Computed values

* H/Si(001)-(2×1) (fully covered apart from the reacting sites), band of the umbrella of GeH3 bonded to Ge (one mode per cell) at the reacting site after the step GeH4(g) → GeH3* + H* (at the two atoms of one dimer (bare Ge and bare Ge)), slab model with a cell area of 2.4 nm²: r2SCAN+rVV10 (remark: not checked against measurements; this method's intensities are noisy on Si and Ge, and weak ones by twofold or more; the product may have lower forms) infrared intensity (per cell, field normal to the surface) 100 km/mol
* a-SiOₓ (x = 1.75, Si$_{40}$O$_{70}$ model), one Ar atom, most stable site in a single supercell, center 3.2 Å from the nearest unperturbed host atom, shortest guest–host distance d(Ar–O) = 3.25 Å, static: r2SCAN+rVV10 (remark: the glass is a bond-switching model) harmonic wavenumber of the guest with the glass held still (highest mode) 80 cm-1, harmonic wavenumber of the guest with the glass held still (2nd highest mode) 50 cm-1, harmonic wavenumber of the guest with the glass held still (3rd highest mode) 20 cm-1
* fluorine substituting for oxygen in amorphous indium gallium zinc oxide (In:Ga:Zn = 1:1:4), at an O site with original Zn–O bonds of 1.97 and 1.97 Å and In–O bonds of 2.08 and 2.48 Å, E$_F$ at the CBM, referenced to ½F$_2$ and ½O$_2$: r²SCAN (remark: a learned potential made the glass; not checked against measurements; one site in one model; in a larger cell the conduction band may take its electrons) formation energy (charge -1) 0.82 eV
* bare (110)-oriented tungsten surface, C atom (bonded to 3 H and C) of intact adsorbed MeCHO, adsorption density 0.88 nm⁻²: r2SCAN ΔSCF on r2SCAN+rVV10 geometries (remark: not checked against measurements) core-level C 1s binding-energy shift (relative to C bonded to 3 H and C in gaseous MeCHO, after adding the adsorbate-free surface's work function) -1.79 eV, initial-state part of the C 1s shift (relative to C bonded to 3 H and C in gaseous MeCHO, after adding the adsorbate-free surface's work function) 0.73 eV, final-state (screening) part of the C 1s shift (relative to C bonded to 3 H and C in gaseous MeCHO, after adding the adsorbate-free surface's work function) -2.52 eV
* melt-quenched amorphous InGaZnO$_4$ (quench rate 270 K/ps), O atom (bonded to 2 In and 1 Ga; 2.63 Å from the defect) at an O vacancy (charge 0; the missing O was bonded to 1 In and 2 Ga; nearest metals Ga at 1.4 Å, Ga at 1.5 Å, In at 2.3 Å, In at 3.3 Å and In at 3.7 Å): r²SCAN (remark: such values missed their lab check; a learned potential made the glass; includes a lasting rearrangement of the glass) quadrupole coupling C_Q of ¹⁷O 4.29 MHz, field-gradient asymmetry η 0.43
* acetylacetone (enol) adsorbed on hydroxylated monoclinic ZrO2(-111), with 4.5 bridging OH per nm², coverage 0.75 per nm², reacted: split into C5H7O2 (on Zr) and H (on O), 1 O-H bond opened: r2SCAN+rVV10 (remark: not checked against measurements; other products may be lower) reactive adsorption energy from the gas (negative if exothermic) -1.79 eV
* H-passivated Ge(100)-2×1 with each dimer atom bonded to one H, reaction SnCl4 → SnCl3* + Cl*, 1.28 nm² periodic slab model: HSE06-D3(BJ)//r2SCAN+rVV10 (remark: r2SCAN+rVV10 missed its lab check on barriers; a lower path may exist) activation barrier (from the adsorbed state) 1.56 eV, transition-state energy (relative to the separated reactants) 0.92 eV
* tetragonal (P42/nmc) ZrO2 with Y on 6.25% of the cation sites, Gd on 6.25% of the cation sites and compensating vacancies on 3.12% of the O sites, stress-free, one quasi-random Zr28Y2Gd2O62 cell: LDA (remark: the same calculation in r2SCAN+rVV10 missed its lab check) mean static permittivity (at fixed strain) 33.2, lowest principal static permittivity (at fixed strain) 28.5, middle principal static permittivity (at fixed strain) 34.7, highest principal static permittivity (at fixed strain) 36.4
* bare (111)-oriented rhodium surface, surface Rh atom (bonded to 9 Rh, and to F of the adsorbate; level with the adsorbate-free surface's top heavy atom; one of 6 alike) beside reacted XeF2 (split into Xe (on Rh) and 2 × F (on Rh)), adsorption density 1.01 nm⁻²: r2SCAN+rVV10 (remark: other products may be lower) shortest bond length Rh-Rh 2.60 Å, longest bond length Rh-Rh 2.75 Å, bond length Rh-F (to the adsorbate) 2.24 Å
* fcc Cu(111) / D022 Al3Nb(112) junction, written bottom/top, 15:3 surface unit cells matched, mismatch strain up to 2.1%, each crystal twisted by 11° from the previous one (close-packed rows): r²SCAN (remark: an idealized interface) interlayer spacing (between the lower Cu and the upper Al3Nb) 2.20 Å, shortest Cu-Al distance (between the lower Cu and the upper Al3Nb) 2.37 Å, shortest Cu-Nb distance (between the lower Cu and the upper Al3Nb) 2.50 Å
* Pt (111), bare, reaction Mo(cht)(CO)3 → C10H7MoO3* + H* (by C-H scission; Mo(cht)(CO)3 = tricarbonyl(cycloheptatriene)molybdenum), 1.07 nm² periodic slab model: rev-vdW-DF2//r2SCAN+rVV10 (remark: r2SCAN+rVV10 missed its lab check on barriers; crowded by its periodic images; its electronic state is in doubt) transition-state energy (relative to the separated reactants) -2.39 eV
* YPb3 in Pm-3m: r2SCAN + Boltzmann transport with electron-phonon scattering (remark: this method missed its lab check) phonon-limited resistivity at 295 K 27.9 μΩ cm, electron mean free path at 295 K, as ρλ over the phonon-limited resistivity 3.61 nm
* Pt2Al3 in P-3m1, jump of one host Al atom into a neighboring Al vacancy, 3.04 Å jump with fractional vector 0.33, 0.67, -0.35, from the 1a Al site to the 2d Al site: RPBE + a wind-force scattering model (remark: the same calculation in r2SCAN missed its lab check; its sign is often wrong in transition metals) electron-wind coefficient K, the wind's effective charge times the resistivity (negative if pushed along the electron flow) (current along the jump) -44 μΩ cm
* Ru (0001), bare, tetraisopropoxohafnium adsorbed on a full inhibitor layer of aniline (bound by aniline → C6H6N* + ½ H2; 1.9 per nm²), less one molecule per cell,, 1.57 nm² slab cell, gas phase at 10 Pa: transition-state theory on rev-vdW-DF2//r2SCAN+rVV10 (remark: not checked against measurements; with estimated vibrations) log10 of the equilibrium fractional coverage by the intact molecule, ignoring reactions (250 °C) 0.0
* CH$_3$N(C)CH$_2$CH$_2$NCH$_2$* on Al/Ni-terminated NiAl(110): rev-vdW-DF2 shortest bond from adsorbate C to surface Ni 1.92 Å, shortest bond from adsorbate C to surface Al 2.17 Å, shortest bond from adsorbate N to surface Al 1.91 Å, shortest bond from adsorbate N to surface Ni 2.04 Å, longest C-N bond length within the adsorbate 1.47 Å, C-C bond length within the adsorbate 1.54 Å
* bare NiSi(010), in the setting Pnma, whose b is the shortest axis, surface Si atom (bonded to 4 Ni and Si, and to Cl of the adsorbate; 0.2 Å above the adsorbate-free surface's top heavy atom) beside reacted SiCl2 (split into ClSi (on Ni and Si) and Cl (on Si)), coverage 0.89 per nm²: PBEsol ΔSCF on r2SCAN+rVV10 geometries (remark: its lab check passed, but had no case like this; the thin slab distorts; the surface is metastable, as it has a lower form; other products may be lower) core-level Si 2p3/2 binding energy (from the Fermi level, calibrated to one measured line) 100.10 eV, core-level Si 2p3/2 binding-energy shift (relative to the substrate's own line) 0.33 eV
* hydrogenated amorphous silicon nitride (SiN:H) with 20% H (modelled as Si44N62H26), reaction Si-H + HF → Si-F + H2 of one molecule with one Si-H bond, at one 1.49 Å bond picked for a low product, with the attacked Si bonded to 1 H and 3 N, and the leaving H to 1 Si, with the molecule beside it, before it reacts: r2SCAN+rVV10 (remark: the glass is a bond-switching model) Bader charge of the attacked Si 3.00 e, Bader charge of the leaving H -0.67 e, Bader charge of the molecule's F -0.82 e, Bader charge of the transferred H 0.72 e
* AlMe2Cl adsorbed on hydroxylated bixbyite In2O3(111), with 3.4 bridging OH per nm², adsorbed without dissociation, 0.56/nm²: r2SCAN+rVV10 (remark: at best metastable, as a reacted form is lower in r2SCAN+rVV10) net Bader charge on the adsorbate 0.09 e, vacuum level shift on adsorption 0.44 eV
* amorphous Ta$_2$O$_5$ film surface with an areal OH density of 4.7/nm², bis(cyclopentadienyl)ruthenium adsorbed, 1.27 nm² slab cell, gas phase at 10 Pa: transition-state theory on optB88-vdW//r2SCAN+rVV10 (remark: not checked against measurements; one patch of a glass that a learned potential made; the slab has a lower form) log10 of the equilibrium fractional coverage by the intact molecule, ignoring reactions (250 °C) -2.0
* Si$_2$N$_2$O in Cmc2$_1$, no. 36, interstitial H adjacent to a Si vacancy (H$_{i}$–V$_{Si}$), charge -2, spin 1/2, about C1 symmetry, nucleus: Si with 1 O at 1.62 Å and 3 N at 1.69 to 1.75 Å, 1.69 Å from the atom with the most spin: HSE net spin on the atom (in its Voronoi cell) 0.001 electrons, net s spin on the atom (in its PAW sphere) -0.004 electrons, net p spin on the atom (in its PAW sphere) -0.006 electrons, net d spin on the atom (in its PAW sphere) 0.008 electrons
* RuSi in Pm$\bar{3}$m, no. 221, freestanding [111]-oriented nanowire, 0.43 nm in diameter,, 6 atoms per unit cell, composition Ru$_3$Si$_3$: PBEsol on rescaled r2SCAN geometries (remark: this method missed its lab check on elements' work functions) work function 4.52 eV
* polar orthorhombic (Pca21) Hf$_{0.5}$Zr$_{0.5}$O$_2$ with Ge on 6.25% of the cation sites, (111)-oriented film at -2% biaxial strain, single Hf$_{15}$Zr$_{15}$Ge$_2$O$_{64}$ special quasirandom structure, lowest unconstrained polarization-switching path found for 32 formula units: r2SCAN+rVV10 volume per cation site (at the transition state) 32.85 Å³, calculated band gap (at the transition state) 4.43 eV
* gaseous HfCp2, name: bis(cyclopentadienyl)hafnium: binary-encounter-Bethe (BEB) theory on Hartree-Fock orbitals with an ωB97M-V threshold (remark: not checked against measurements; Hartree-Fock's electronic state may differ from DFT's; a ground state's spin is unsure) total electron-impact ionization cross section at 50 eV 26.6 Å², total electron-impact ionization cross section at 70 eV 27.5 Å², total electron-impact ionization cross section at 100 eV 26.3 Å², total electron-impact ionization cross section at 200 eV 20.5 Å², total electron-impact ionization cross section at 500 eV 11.9 Å², total electron-impact ionization cross section at 1000 eV 7.17 Å²
* the gas-phase oxidative addition Rh(acac)(CO) + CH3OH → RhH(CH3O)(acac)(CO), acac: acetylacetonate: PW6B95-D3(BJ)//ωB97X-D3(BJ) (remark: the same calculation in ωB97M-V missed its lab check on activation energies) activation enthalpy at 298 K (from separated reactants, singlet path) 15.7 kJ/mol